Calculated properties

SnHgSeTe (P-6m2) by HSE06 → electronic DOS in a window of about ±0.2 eV centered on the Fermi energy 0.116 states/eV per atom
Sc3GaO (scandium gallium oxide) (P6_3/mmc) by PBEsol → lowest zone-center optical phonon frequency (negative if imaginary) 79.74 1/cm
stannite Cu2ZnGeSe4 (I-42m) by r2SCAN (remark: without LO-TO splitting) → ω_max(Γ) 265 1/cm
Ba2AlNbO6 (barium aluminum niobium oxide) (Fm-3m) by r2SCAN (remark: doubtful) → electron band mass 1.08 m₀
SnSi9 (I-4) by r2SCAN (remark: doubtful: it includes the strain energy of another functional's geometry) → ΔEf 0.04 eV atom⁻¹
rock-salt ZrN (Fm-3m), -2.4% [001] uniaxial strain by r2SCAN → product of resistivity and electron mean free path in the ab plane 6.780 10⁻¹⁶ Ω m², c-axis resistivity–mean free path product 6.399 10⁻¹⁶ Ω m², energy difference ΔE with respect to the unstrained lattice 12.54 meV atom⁻¹, uniaxial stress (tension positive) -14.32 GPa
ordered VTe1.75Se0.25 (P3m1) by rVV10 (remark: doubtful: the cell and its end members may not have kept one structure) → formation energy referenced to the P-3m1 phases of VTe2 and VSe2 -16.25 meV atom⁻¹
YNiSi2 (yttrium nickel silicide) (R-3m) by r2SCAN+rVV10 → electronic DOS in a window of about ±0.2 eV centered on the Fermi energy 0.296 states/eV per atom, average band velocity magnitude at EF 6.515 10⁵ m/s, ħω_p (directional average) 4.659 eV, ωp (basal plane) 4.819 eV, free-carrier plasma energy in the c direction 4.321 eV, ρ0λ averaged over transport directions 15.70 10⁻¹⁶ Ω m²
ZnO (zinc oxide) (P6_3mc), (11-20) biaxial strain, ε = -1% by GW (G₀W₀@r2SCAN) → theoretical minimum direct band gap 2.226 eV; vs expt.: unstrained ZnO (wurtzite, P63mc): band gap 3.2 eV
AlB3N4 (Cm) by GFN1-xTB (tight binding) (remark: doubtful: it relaxed to a cell whose proportions differ from the given one's by over 8%) → mean atomic volume 9.4 Å³/atom
intermetallic Zr2AuAg (Cmmm) by HSE06 (remark: doubtful: it relaxed to a cell whose proportions differ from the given one's by over 8%) → lowest zone-center optical phonon frequency (negative if imaginary) 80.10 1/cm
intermetallic Ir3Mg (Cmmm), constrained to the Ir3Zn lattice by mBEEF → electronic DOS in a window of about ±0.2 eV centered on the Fermi energy 0.687 states/eV per atom, average band velocity magnitude at EF 5.468 10⁵ m/s
Mg2Hg3Se3Te2 (R3m), +1.5% biaxial strain in the (0001) plane by PET-OMAD-S+D3(BJ) (machine-learned potential) → energy difference ΔE with respect to the unstrained lattice 3.096 meV atom⁻¹, mean biaxial stress (tension positive) 1.122 GPa
K2PtCl6-type K2RuBr6 by LAK → electronic DOS in a window of about ±0.2 eV centered on the Fermi energy 0.635 states/eV per atom, spin polarization ratio near the Fermi energy -100 %, maximum local spin moment 1.488 μB
BaO (barium oxide) (F-43m) by r2SCAN → bulk modulus K 53 GPa; vs expt.: BaO (halite, Fm-3m): bulk modulus 66.2 GPa (isothermal)
CuAg2SnSe4 (copper silver tin selenide) (I-4) by PET-OMat-S (machine-learned potential) → bulk modulus K 51 GPa